{"formula": "RhYSi", "sg": "P-62m", "xc": "DFT-r2SCAN", "net moment [μB/atom]": 0.0}